Calculated properties

When tricarbonyl(trimethylenemethane)ruthenium adsorbed on a full inhibitor layer of butylphosphonic acid (bound by BuPO3H2 + OH* → PC4H10O3* + H2O; 0.7 per nm²) on methylated a-SiO₂ (SiOCH model) with 2.8 Si-CH₃ and 1.4 OH per nm² (1.45 nm² cell, gas at 10 Pa) is calculated with transition-state theory on optB88-vdW//r2SCAN+rVV10 (remark: not checked against measurements; one patch of a glass that a learned potential made; the slab may have a lower form; with estimated vibrations), the log10 of the equilibrium fractional coverage by the intact molecule at 250 °C, ignoring reactions is -7.0.